## Hf-Sn-Bi compound Hf₆SnBi₂ [P-62c]
PET-MAD-S 1.6 (machine-learned potential) results
remark: doubtful: a label or description may not fit the structure that was computed
energy measured from that of the P-62m ordering with an unlike-pair fraction of 50%: 26.39 meV atom⁻¹

## LaFeSe₃ (lanthanum iron selenide) [Pnma], FM
PBEsol results
cell volume per atom: 21.4 Å³ per atom

## Ba-Sr-Cd compound BaSrCd₂ [R3m], same cell size and shape as BaSrZn₂
HSE06 results
average DOS within approximately ±0.2 eV of the Fermi level: 0.890 states/eV per atom
Fermi-surface average of v_F: 3.550 10⁵ m/s

## C3 Si7 [Cm], (001) biaxial strain, ε = +2.4%
GFN1-xTB (tight binding) results
cell volume per atom: 15.4 Å³ per atom

## PtTi4Al5 [P4/m]
SevenNet-l3i5 (machine-learned potential) results
remark: doubtful: it relaxed to a cell whose proportions differ from the given one's by over 8%
cell volume per atom: 15.8 Å³ per atom

## Nb-W-Co compound NbW₄Co₅ [P4/mmm]
PET-OMat-S (machine-learned potential) results
lowest zone-center optical phonon frequency (negative if imaginary): 47.23 cm^-1

## Pd-Pb compound Pd₇Pb [Fm-3m]
HSE06 results
remark: without LO-TO splitting
top zone-centre optical mode: 207 cm^-1

## BaSrPb [P4/nmm], on the lattice of BaCaPb
GW (G0W0@r2SCAN) results
calculated VBM–CBM gap: 0.51 eV

## B4 N5 Sb1 [I-4]
SevenNet-l3i5 (machine-learned potential) results
remark: doubtful: the cell is unstable against strain in DFT
G_H: 158.4 GPa
Hill-averaged Young's modulus: 410.6 GPa
elastic constant C11: 493.5 GPa
elastic constant C12: 217.1 GPa
elastic constant C13: 263.7 GPa
elastic constant C33: 559.7 GPa

## C₁₂H₁₀P₂Te₂ [P1]
r2SCAN+D3(BJ)-ATM+SOC results
harmonic average of the effective mass of holes over crystal directions: 0.979 mₑ

## Mg-Zr-Co compound MgZrCo₂ [Fm-3m]
PBEsol+DMFT results
largest paramagnetic-state d-shell local moment at long times: 0.134 μB
highest instantaneous on-site magnetic moment of the d electrons: 1.391 μB
m*/m_band: 1.394

## cubic RbCdF₃
HSE06 results
calculated VBM–CBM gap: 5.18 eV

## Ga5 In2 P6 Sb1 [R3m], (0001) biaxial strain, ε = +1.5%
HSE06 results
calculated smallest direct gap: 0.700 eV
strain energy: 4.945 meV atom⁻¹
direction-averaged in-plane stress σ_ip (positive for tension): 2.421 GPa

## Ti5Ga2C3 [R-3m]
PBEsol results
cell volume per atom: 12.7 Å³ per atom

## Ag2Ga2STe3 [P1], P1 order with 58% unlike pairs
LDA results
remark: doubtful: it includes the strain energy of another functional's geometry
relative energy vs. C2 ordering: 49.06 meV atom⁻¹

## LiYbTe₂ (lithium ytterbium telluride) [R-3m]
HSE06 results
cell volume per atom: 27.6 Å³ per atom